First-principles data

Crystal; Symmetry; Case; Theory; Remark; Result
wurtzite AlN; P63mc; Ca on Al's site next to Ca on Al's site, charge -1, spin 1/2, about Cs symmetry, nucleus: Ca with 5 N at 2.17 to 2.81 Å, part of the defect, 2.27 Å from the atom with the most spin; DD-PBE0 on HSE06 geometries; the isotropic part lacks core polarization; "isotropic ⁴³Ca hyperfine coupling a -0.07 MHz; axial ⁴³Ca hyperfine coupling b (A∥ = a + 2b) -2.11 MHz"
ZrC; Fm-3m; dissolved Co, rich limits set by the pure elements or spontaneous vacancies, ignoring other compounds; r²SCAN; not checked against measurements; "equilibrium activation energy of diffusion as an interstitial, from its most stable site (Zr-rich) 2.50 eV; equilibrium activation energy of diffusion as an interstitial, from its most stable site (C-rich) 2.01 eV"
antipolar orthorhombic (Pbca) Hf0.75Zr0.25O2 doped with 6.25 cat.% Ca, charge-compensated by oxygen vacancies on 3.12% of the O sites; -; unstressed, disorder represented by a single Hf23Zr7Ca2O62 quasirandom cell; r2SCAN+rVV10; -; "effective coordination number of O 3.4; mean bond length of O 2.133 Å"
first transition state in the aqueous cleavage of the Si-O bond of SiF3-OSn(OH)3 (a cluster model of a silicate of Sn) by H3PO4; -; "3 further explicit waters, etchant at 1 mol/L, associative path; at this point: Si-O forms"; ωB97M-V/SMD//B3LYP-D4; -; "Si-O Wiberg bond order (bond to the leaving group) 0.87; intrinsic atomic orbital charge on the central Si 2.05 e; intrinsic atomic orbital charge on the leaving O -1.03 e; Si-O Wiberg bond order (forming bond) 0.17"
Pt(111) (clean surface); -; "O atom (in CO; bonded to C; one of 2 alike) of the adsorbed product of the step W(CO)5* → W(CO)4* + CO* (earlier: W(CO)6 dissociates at its bond to CO), at a coverage of 0.94/nm²"; RPBE ΔSCF on r2SCAN+rVV10 geometries; "its lab check passed, but had no case like this; the program warned about the relaxation's electronic state; the product may have lower forms"; core-level O 1s binding energy (from the Fermi level, calibrated to one measured line) 530.39 eV
(001)-oriented tetragonal SrTiO3 with a clean TiO2-terminated surface; -; "etch step *TiCl + HCl(g) → *TiCl-Cl + H (on 1 O) (HCl splitting its H-Cl bond; once the site has reacted with 1 HCl), cell area 1.21 nm²"; RPBE//r2SCAN+rVV10; not checked against measurements; adsorption energy before reaction (negative if bound) -0.31 eV
gas-phase dissociative electron attachment e⁻ + ScH(iPr)2 → Sc(iPr)2⁻ (rearranged) + H; -; -; B2GP-PLYP-D3(BJ)//ωB97X-D3(BJ); not checked against measurements; thermochemical threshold energy at 0 K 2.48 eV
Ru; P6_3/mmc; ordered alloy formed by replacing 1 out of every 16 Ru atoms with Zn, Ru15Zn (P-6m2), uncharged cell, stretched in the [0001] direction with all other strains free to relax; GGA-PBEsol; -; "true tensile stress (at 13.8% tensile strain) 34.2 GPa; true tensile stress (at 15% tensile strain) 34.1 GPa; true tensile stress (at 17.5% tensile strain) 32.9 GPa"
β-Ga2O3; C2/m; complex of a fluorine-on-oxygen substitution and a magnesium-on-gallium substitution, charge 0, on the O site with 3 Ga at 1.84 to 1.94 Å and the Ga site with 6 O at 1.94 to 2.07 Å, atom: O with 2 Ga at 1.80 to 1.91 Å and 1 Mg at 2.00 Å, 2.0 Å from the defect; r2SCAN ΔSCF; such values missed their lab check; "core-level O 1s binding-energy shift (relative to the same site in the perfect crystal) -0.56 eV; core-level O 1s binding-energy shift (relative to the mean over O's sites in the perfect crystal) -0.78 eV; initial-state part of the O 1s shift (relative to the same site in the perfect crystal) -0.70 eV; final-state (screening) part of the O 1s shift (relative to the same site in the perfect crystal) 0.14 eV"
amorphous In-Zn oxide (In:Zn = 2:1); -; "H atom (neighbours In at 1.80 Å (which has 5 O), In at 1.92 Å (5 O); nearest O at 2.56 and 2.63 Å) at interstitial H (charge -1; as H on metal; nearest metals In at 1.8 Å, In at 1.9 Å, Zn at 2.9 Å, In at 3.0 Å and In at 3.2 Å)"; LAK on r2SCAN geometries; "such values missed their lab check, which had only other elements; a learned potential made the glass; usually not the lowest form at this charge"; "quadrupole coupling C_Q of ²H 0.074 MHz; field-gradient asymmetry η 0.10"
SiClI adsorbed on Sc/Si-terminated ScSi(010) (axes c < a < b); -; -; rev-vdW-DF2; -; "shortest bond from adsorbate Si to surface Si 2.63 Å; shortest bond from adsorbate Si to surface Sc 2.74 Å; shortest bond from adsorbate I to surface Sc 3.02 Å; Cl-Si bond length within the adsorbate 2.18 Å; Si-I bond length within the adsorbate 2.85 Å"
Al3Ru2; I4/mmm; calcium-on-ruthenium substitution, element-rich limits at μ_i = μ_i(pure element) or where a vacancy formation energy reaches zero, other compounds neglected; optB86b-vdW on r2SCAN geometries; not checked against measurements; "solution energy (Ru-rich, Ca from bulk Ca) 3.23 eV; solution energy (Al-rich, Ca from bulk Ca) 1.56 eV"
amorphous oxide with a metal composition of In:Ga:Zn = 1:2:1; -; "Ga atom (with a share of the trapped electrons; neighbours O at 1.95, 2.01 and 2.14 Å; nearest metal Zn at 2.51 Å; 1.68 Å from the defect) at an O vacancy (charge 0; the missing O was bonded to 1 In, 1 Ga and 1 Zn; nearest metals Ga at 1.7 Å, Zn at 1.7 Å, In at 2.9 Å, Ga at 3.1 Å and Ga at 3.2 Å)"; LAK on r2SCAN geometries; "such values missed their lab check; a learned potential made the glass; includes a lasting rearrangement of the glass"; "quadrupole coupling C_Q of ⁷¹Ga -34.8 MHz; field-gradient asymmetry η 0.71"
α-quartz SiO2; P3221; Ga on Si's site next to S on O's site, charge +1, C1 symmetry, atom: the defect's S, with 1 O, 1 Si and 1 Ga as neighbours; PBEsol at r2SCAN's lattice; -; single-atom (Einstein) wavenumber (stiffest axis, with all other atoms held) 476 cm-1
HfZrO4; Pc; Rh on Hf's site, polar orthorhombic phase, Hf and Zr in alternate (001) planes, charge -2, spin 1/2, about C1 symmetry, nucleus: Hf with 7 O at 2.07 to 2.24 Å, 3.55 Å from the atom with the most spin; HSE; "hardly checked against measurements for such a metal; the isotropic part lacks core polarization"; "principal ¹⁷⁷Hf hyperfine value (smallest in size) -0.70 MHz; principal ¹⁷⁷Hf hyperfine value (middle in size) -1.20 MHz; principal ¹⁷⁷Hf hyperfine value (largest in size) -1.40 MHz"
In DB (neighbors: 2 As, 1 O) near the Al2O3/InAs(001) interface (In-terminated InAs); -; 0.7 Å into the InAs from interface 2, the lower cation-terminated (001) face of InAs against Al2O3, total charge +1, reaction: In-H + H in a bond of the channel → bare In + H2; HSE; "one path at one site in one model; not checked against measurements"; "energy of the initial state relative to the neutral dangling bond alone, H2 in the gas and a hole at the valence edge of InAs 0.18 eV; energy of the transition state relative to the neutral dangling bond alone, H2 in the gas and a hole at the valence edge of InAs 0.86 eV; energy of the final state relative to the neutral dangling bond alone, H2 in the gas and a hole at the valence edge of InAs -0.63 eV"
TaP; I4_1md; freestanding 0.57-nm-thick (001)-oriented thin film, non-symmetric slab, 4 layers of atoms, tantalum-terminated upper face decorated with ordered nitrogen adatoms (9 nm⁻²), at 300 K, current parallel to the more resistive <100> axis in the film plane; r²SCAN; not checked against measurements; "ballistic conductance per width (Fermi level shifted by -0.2 eV) 5.09 G₀/nm; ballistic conductance per width (Fermi level shifted by -0.1 eV) 5.46 G₀/nm; ballistic conductance per width (Fermi level shifted by +0.1 eV) 4.35 G₀/nm; ballistic conductance per width (Fermi level shifted by +0.2 eV) 3.76 G₀/nm"
hydroxylated (-111) surface of monoclinic HfO2 (2.3 terminal OH/nm², 2.3 bridging OH/nm², 2.3 H2O/nm²); -; "C atom (in C8H25N4Sn; bonded to 3 H and N; C-N 1.47 Å; one of 2 alike) of reacted Sn(NMe2)4 (turned into C8H25N4Sn (with H from the slab, on Hf and O)), at a coverage of 0.76/nm²"; HSE06 ΔSCF on r2SCAN+rVV10 geometries; "its lab check passed, but had no case like this; other products may be lower"; core-level C 1s binding energy (from the vacuum level of the adsorbate-free surface, calibrated to one measured line) 290.88 eV
O_i near the a-HfO2/a-In3GaZn2O8 interface; -; in a-HfO2 1.0 Å from interface 1, nearest neighbours 2 Hf + 1 O + 1 Zn when q = +2, 1 Hf + 1 In + 1 Zn when q = -2; r²SCAN; "one site in one model; a metastable level in HSE06; the same calculation in HSE06 missed its lab check"; transition level above valence band of amorphous In3GaZn2O8 (0/-1) 0.81 eV
COOH adsorbed on Ir(111) precovered with 2.5 Me-amd per nm²; -; 1.61 nm² cell, Me-amd: N,N'-dimethylacetamidinate; rev-vdW-DF2; this method missed its lab check on clean surfaces; formation energy (against H2O(g), CH4(g) and H2(g)) 1.09 eV
TaN; P-62m; Ar trapped at a vacancy of N, Ar next to 5 Ta and 4 N; PBEsol on rescaled r2SCAN geometries; "not checked against measurements; the small cell strains the interstitial, raising its energy"; "binding energy of interstitial Ar to the vacancy (positive if they attract, without zero-point energy) 2.04 eV; binding energy of interstitial Ar to the vacancy (positive if they attract, with zero-point energy from r2SCAN) 2.06 eV"
gallium dangling bond back-bonded to three nitrogen atoms near the interface of SiO2 on polar GaN faces; -; 0.7 Å into the GaN from interface 1, the Ga face, (0001), of GaN against SiO2, total charge 0, reaction: Ga• + HCl → Ga-Cl + H; LC-ωPBE; "one path at one site in one model; the released atom ends up bonded, not free; an end point may not be fully relaxed; not checked against measurements"; energy of the final state relative to the neutral dangling bond alone and HCl in the gas 1.21 eV
freestanding (110)-oriented rutile TiO2 (P42/mnm) film 6 cation layers thick; -; 2×1 cell, bare, doped with 2 N for O and 1 O vacancy per 38 Å² cell, dopants in the middle layers; one-shot HSE06 on r2SCAN+rVV10 orbitals and geometries; "not checked against measurements; the k-mesh can miss a band edge"; "ionisation energy (face with the higher vacuum level) 8.25 eV; ionisation energy (face with the lower vacuum level) 8.05 eV"
C2 adsorbed on Al/Rh-terminated RhAl(110) precovered with 15.8 Al per nm²; -; 1.01 nm² cell; rev-vdW-DF2; "this method missed its lab check on clean surfaces; the surface itself rearranges"; "formation energy (against CH4(g) and H2(g)) 4.23 eV; change in adsorption energy from the clean surface (positive if weaker) 0.49 eV"